Computed values

Calculations on Ba3SrPd8 in R3m, rhombohedral with r2SCAN yield an imaginary part of the interband dielectric function at 3 eV of 12 and an imaginary part of the interband dielectric function at 5 eV of 7.2.
Calculations on TaNbSi2Sb2 in P4mm, tetragonal with r2SCAN yield an imaginary part of the interband dielectric function at 3 eV of 25 and an imaginary part of the interband dielectric function at 5 eV of 22.
Calculations on ScHf2Ru3 in P4/mmm, tetragonal with r2SCAN yield an imaginary part of the interband dielectric function at 3 eV of 16 and an imaginary part of the interband dielectric function at 5 eV of 15.
Calculations on La3Ni6Zn2 in Im-3m, cubic with r2SCAN yield an imaginary part of the interband dielectric function at 0.5 eV of 68, an imaginary part of the interband dielectric function at 0.75 eV of 59, an imaginary part of the interband dielectric function at 1 eV of 43, an imaginary part of the interband dielectric function at 1.25 eV of 38, an imaginary part of the interband dielectric function at 1.5 eV of 37 and an imaginary part of the interband dielectric function at 2 eV of 27.
With r2SCAN, we obtain for Mg14AlSi in Amm2 an imaginary part of the interband dielectric function at 0.5 eV of 210, an imaginary part of the interband dielectric function at 0.75 eV of 131, an imaginary part of the interband dielectric function at 1 eV of 82, an imaginary part of the interband dielectric function at 1.25 eV of 46, an imaginary part of the interband dielectric function at 1.5 eV of 28 and an imaginary part of the interband dielectric function at 2 eV of 14.
Calculations on La2Ni3Ga in P6_3/mmc, hexagonal with r2SCAN yield an imaginary part of the interband dielectric function at 0.5 eV of 60, an imaginary part of the interband dielectric function at 0.75 eV of 49, an imaginary part of the interband dielectric function at 1 eV of 52, an imaginary part of the interband dielectric function at 1.25 eV of 36, an imaginary part of the interband dielectric function at 1.5 eV of 28 and an imaginary part of the interband dielectric function at 2 eV of 23.
With r2SCAN, we obtain for Hf2NiGe2 in C2/m, monoclinic an imaginary part of the interband dielectric function at 0.5 eV of 59, an imaginary part of the interband dielectric function at 0.75 eV of 35, an imaginary part of the interband dielectric function at 1 eV of 29, an imaginary part of the interband dielectric function at 1.25 eV of 22, an imaginary part of the interband dielectric function at 1.5 eV of 21 and an imaginary part of the interband dielectric function at 2 eV of 21.
Calculations on BaAgZnBi2 in I-4m2, tetragonal with r2SCAN+rVV10 yield an imaginary part of the interband dielectric function at 0.5 eV of 27, an imaginary part of the interband dielectric function at 0.75 eV of 19, an imaginary part of the interband dielectric function at 1 eV of 11, an imaginary part of the interband dielectric function at 1.25 eV of 12, an imaginary part of the interband dielectric function at 1.5 eV of 13 and an imaginary part of the interband dielectric function at 2 eV of 12.
Calculations on ThBC in P4_122, tetragonal with r2SCAN yield an imaginary part of the interband dielectric function at 3 eV of 5.9 and an imaginary part of the interband dielectric function at 5 eV of 7.4.
Calculations on RuPtP in Pnma, orthorhombic with r2SCAN yield an imaginary part of the interband dielectric function at 3 eV of 14 and an imaginary part of the interband dielectric function at 5 eV of 9.4.
Calculations on Ba2Rh2Sn3 in C2/m with r2SCAN yield an imaginary part of the interband dielectric function at 3 eV of 10 and an imaginary part of the interband dielectric function at 5 eV of 7.3.
Calculations on Sc4Ge2N in I4/mmm, tetragonal with r2SCAN yield an imaginary part of the interband dielectric function at 0.5 eV of 29, an imaginary part of the interband dielectric function at 0.75 eV of 21, an imaginary part of the interband dielectric function at 1 eV of 15, an imaginary part of the interband dielectric function at 1.25 eV of 13, an imaginary part of the interband dielectric function at 1.5 eV of 15 and an imaginary part of the interband dielectric function at 2 eV of 18.
With r2SCAN+rVV10, we obtain for Sr3AgN in Pm-3m, cubic an imaginary part of the interband dielectric function at 0.5 eV of 33, an imaginary part of the interband dielectric function at 0.75 eV of 10, an imaginary part of the interband dielectric function at 1 eV of 5.6, an imaginary part of the interband dielectric function at 1.25 eV of 3.6, an imaginary part of the interband dielectric function at 1.5 eV of 2.8 and an imaginary part of the interband dielectric function at 2 eV of 3.7.
Calculations on Y3Pd2AgIn3 in P-62m, hexagonal with r2SCAN yield an imaginary part of the interband dielectric function at 0.5 eV of 18, an imaginary part of the interband dielectric function at 0.75 eV of 16, an imaginary part of the interband dielectric function at 1 eV of 28, an imaginary part of the interband dielectric function at 1.25 eV of 41, an imaginary part of the interband dielectric function at 1.5 eV of 28 and an imaginary part of the interband dielectric function at 2 eV of 21.
With r2SCAN, we obtain for BaCu5AgP2 in P4/mmm, tetragonal an imaginary part of the interband dielectric function at 3 eV of 9.7 and an imaginary part of the interband dielectric function at 5 eV of 6.2.
With r2SCAN, we obtain for ZrNi2Ga3 in P6/mmm an imaginary part of the interband dielectric function at 3 eV of 16 and an imaginary part of the interband dielectric function at 5 eV of 12.
Calculations on PtSnBi3 in C2/m, monoclinic with r2SCAN+rVV10 yield an imaginary part of the interband dielectric function at 0.5 eV of 70, an imaginary part of the interband dielectric function at 0.75 eV of 58, an imaginary part of the interband dielectric function at 1 eV of 42, an imaginary part of the interband dielectric function at 1.25 eV of 41, an imaginary part of the interband dielectric function at 1.5 eV of 45 and an imaginary part of the interband dielectric function at 2 eV of 34.
With r2SCAN, we obtain for VRh4Zn3 in Pmmm, orthorhombic an imaginary part of the interband dielectric function at 3 eV of 19 and an imaginary part of the interband dielectric function at 5 eV of 6.0.
With r2SCAN+rVV10, we obtain for FrHPo in Amm2 an imaginary part of the interband dielectric function at 3 eV of 0.20 and an imaginary part of the interband dielectric function at 5 eV of 4.0.
Calculations on NiIr3 in Imm2 with r2SCAN yield an imaginary part of the interband dielectric function at 3 eV of 23 and an imaginary part of the interband dielectric function at 5 eV of 7.8.
Calculations on ZrCu5Al7 in Imm2, orthorhombic with r2SCAN yield an imaginary part of the interband dielectric function at 0.5 eV of 82, an imaginary part of the interband dielectric function at 0.75 eV of 51, an imaginary part of the interband dielectric function at 1 eV of 37, an imaginary part of the interband dielectric function at 1.25 eV of 30, an imaginary part of the interband dielectric function at 1.5 eV of 28 and an imaginary part of the interband dielectric function at 2 eV of 29.
Calculations on Co3Zn2 in R-3m, rhombohedral with r2SCAN yield an imaginary part of the interband dielectric function at 0.5 eV of 64, an imaginary part of the interband dielectric function at 0.75 eV of 49, an imaginary part of the interband dielectric function at 1 eV of 54, an imaginary part of the interband dielectric function at 1.25 eV of 45, an imaginary part of the interband dielectric function at 1.5 eV of 39 and an imaginary part of the interband dielectric function at 2 eV of 27.
With r2SCAN, we obtain for Hf2CP in P6_3/mmc, hexagonal an imaginary part of the interband dielectric function at 0.5 eV of 12, an imaginary part of the interband dielectric function at 0.75 eV of 5.8, an imaginary part of the interband dielectric function at 1 eV of 5.2, an imaginary part of the interband dielectric function at 1.25 eV of 7.6, an imaginary part of the interband dielectric function at 1.5 eV of 10 and an imaginary part of the interband dielectric function at 2 eV of 14.
Calculations on LaHfGe in I4/mmm, tetragonal with r2SCAN yield an imaginary part of the interband dielectric function at 3 eV of 13 and an imaginary part of the interband dielectric function at 5 eV of 9.4.
With r2SCAN, we obtain for Y4Mg3 in I4/mmm, tetragonal an imaginary part of the interband dielectric function at 3 eV of 6.8 and an imaginary part of the interband dielectric function at 5 eV of 3.3.
Calculations on Ni4ZnAl3 in P4/mmm, tetragonal with r2SCAN yield an imaginary part of the interband dielectric function at 3 eV of 11 and an imaginary part of the interband dielectric function at 5 eV of 8.8.
With r2SCAN, we obtain for CaMgIn6 in P-6m2, hexagonal an imaginary part of the interband dielectric function at 3 eV of 5.5 and an imaginary part of the interband dielectric function at 5 eV of 2.3.
Calculations on Pd2TaGa in P4/mmm, tetragonal with r2SCAN yield an imaginary part of the interband dielectric function at 3 eV of 11 and an imaginary part of the interband dielectric function at 5 eV of 11.
Calculations on CaAu4Zn2Sn in R-3m, rhombohedral with r2SCAN yield an imaginary part of the interband dielectric function at 0.5 eV of 99, an imaginary part of the interband dielectric function at 0.75 eV of 45, an imaginary part of the interband dielectric function at 1 eV of 39, an imaginary part of the interband dielectric function at 1.25 eV of 35, an imaginary part of the interband dielectric function at 1.5 eV of 36 and an imaginary part of the interband dielectric function at 2 eV of 22.
With r2SCAN, we obtain for Ca2MgCu4 in I4/mcm, tetragonal an imaginary part of the interband dielectric function at 0.5 eV of 130, an imaginary part of the interband dielectric function at 0.75 eV of 57, an imaginary part of the interband dielectric function at 1 eV of 25, an imaginary part of the interband dielectric function at 1.25 eV of 13, an imaginary part of the interband dielectric function at 1.5 eV of 9.0 and an imaginary part of the interband dielectric function at 2 eV of 9.2.
Calculations on BaAg3 in R-3m with r2SCAN yield an imaginary part of the interband dielectric function at 3 eV of 4.8 and an imaginary part of the interband dielectric function at 5 eV of 4.3.
With r2SCAN, we obtain for ScWMo2 in Imm2, orthorhombic an imaginary part of the interband dielectric function at 0.5 eV of 74, an imaginary part of the interband dielectric function at 0.75 eV of 50, an imaginary part of the interband dielectric function at 1 eV of 45, an imaginary part of the interband dielectric function at 1.25 eV of 38, an imaginary part of the interband dielectric function at 1.5 eV of 37 and an imaginary part of the interband dielectric function at 2 eV of 30.